{"compound": "BaO", "space_group": "P63/mmc", "system": "at 2 GPa", "method": "r2SCAN meta-GGA", "lowest Γ-point phonon frequency excluding acoustic modes (imaginary reported as negative) [1/cm]": 71.83}
{"compound": "Rh2Ta", "space_group": "Cmmm, no. 65", "method": "r2SCAN meta-GGA", "lowest Γ-point phonon frequency excluding acoustic modes (imaginary reported as negative) [1/cm]": 86.68}
{"compound": "Zn4Au4AgMgBa2", "space_group": "C2/m, no. 12", "method": "HISS", "D(E) averaged from about 0.4 eV below to about 0.4 eV above EF [states/eV per atom]": 0.361}
{"compound": "half-Heusler BiPtEr", "system": "on the lattice of ErPtSb", "method": "HSE12", "remark": "doubtful: the run may have ended in a false, metastable or unconverged electronic or spin state", "net magnetization [μB/atom]": 1.00}
{"compound": "SnRbBr3", "space_group": "R-3c, no. 167", "method": "DFT-LDA", "maximum zone-centre phonon frequency ω_max of the modelled cell [1/cm]": 162.7}
{"compound": "NbInO4", "space_group": "I-4m2, no. 119", "method": "r2SCAN meta-GGA", "enthalpy of formation [eV per atom]": -2.47}
{"compound": "SnRhScMg", "space_group": "F-43m, no. 216", "method": "r2SCAN meta-GGA", "calculated density [g/cm³]": 6.520, "nearest-neighbor distance averaged over all atoms [angstrom]": 2.887, "length of lattice vector a [angstrom]": 6.667, "average nearest-neighbor distance at the 8-coordinate Rh site [angstrom]": 2.887}
{"compound": "Nb3Mo5", "space_group": "P4/mmm, no. 123", "method": "GGA-PBEsol", "volume [A^3/atom]": 16.1}
{"compound": "Lu2PtAl", "space_group": "Amm2", "method": "BEEF-vdW", "D(E) averaged from about 0.2 eV below to about 0.2 eV above EF [states/eV per atom]": 0.860, "Fermi-surface average of vF [10⁵ m/s]": 2.989}
{"compound": "GaZn3", "space_group": "I4/mmm, no. 139", "method": "r2SCAN meta-GGA", "lowest Γ-point phonon frequency excluding acoustic modes (imaginary reported as negative) [1/cm]": 95.85}
{"compound": "beta-SrCN2", "space_group": "R-3m, no. 166", "method": "r2SCAN meta-GGA", "remark": "without LO-TO splitting", "highest-frequency Γ mode without LO–TO splitting [1/cm]": 2071}
{"compound": "Al5CuAg4", "space_group": "P-6m2, no. 187", "method": "HSE06 hybrid DFT", "calculated bandgap [eV]": 0.00}
{"compound": "montroydite (HgO)", "space_group": "Pnma", "method": "evGW0@r²SCAN", "calculated bandgap [eV]": 2.87, "measured": "band gap = 1.9 eV (montroydite)"}
{"compound": "trigonal Se", "space_group": "P3121", "system": "+3% biaxial strain in the (0001) plane", "method": "r²SCAN+rVV10", "E_strain [meV/atom]": 2.378, "⟨σ∥⟩ (tension positive) [GPa]": 0.546}
{"compound": "BiCaBaSbO6", "space_group": "R3, no. 146", "method": "r²SCAN+D3(BJ)-ATM", "maximum zone-centre phonon frequency ω_max of the modelled cell [1/cm]": 677.3, "mixing enthalpy with respect to R-3 Ca2BiSbO6 and R-3 Ba2BiSbO6 [meV/atom]": 25.70}
{"compound": "NbTi5C3N3", "space_group": "P3m1, no. 156", "method": "HSE06 hybrid DFT", "D(E) averaged from about 0.4 eV below to about 0.4 eV above EF [states/eV per atom]": 0.268}